First-principles data

Crystal, Space group, Case, Functional, Density of states within about 0.2 eV of the Fermi level [states/eV per atom], Spin polarisation near the Fermi level [%], Largest spin moment on one atom [μB]
Zr₄Cr₂IrRh, "P4/mmm, no. 123", at the lattice parameters of Nb₄Cr₂IrRh, WC, 0.827, -4.24, 0.361